Calculated properties

| Compound | Space group | System | Method | Valence band maximum below the vacuum level [eV] |
|---|---|---|---|---|
| calcium bismuth selenide (CaBi₂Se₄) | #166 | (0001) slab | DFT (r2SCAN) | 6.3 |
| HgAuSeF(101) surface | #11 | - | DFT (r2SCAN) | 6.3 |
| Cu₂ZnSiSe₂S₂(100) surface | #5 | - | DFT (r2SCAN) | 4.9 |
| iron chromium selenide (FeCr₂Se₄) | #12 | (001) slab | DFT (r2SCAN) | 5.2 |
| GeSiO₄(01-12) surface | #152 | - | DFT (r2SCAN) | 8.3 |
| potassium lithium indium fluoride (K₂LiInF₆) | #225 | (100) slab | DFT (r2SCAN) | 7.4 |
| Ba2BiInSe5 | Cmc21 | (010) surface | DFT (r2SCAN) | 5.5 |
| orthorhombic perovskite gadolinium orthogallate(121) surface | - | - | DFT (r2SCAN) | 6.5 |
| LaSeI | Pmmn | (001) surface | DFT (r2SCAN) | 6.7 |
| AcAs | Fm-3m | (100) surface | DFT (r2SCAN) | 3.7 |
| calcium tin iodide (CaSnI₄) | #12 | (100) slab | DFT (r2SCAN) | 6.1 |
| ZnGa2GeN4 | Pmn21 | (110) surface | DFT (r2SCAN) | 5.9 |
| lead hafnium sulfide (PbHfS₃) | #62 | (001) slab | r2SCAN+rVV10 | 5.8 |
| Sb₂AsSe₂(20-1) surface | #12 | - | r2SCAN+D4 | 4.4 |
| Ga2SiTe | P-4m2 | (112) surface | DFT (r2SCAN) | 5.1 |
| YSbO₄(100) surface | #14 | - | DFT (r2SCAN) | 5.8 |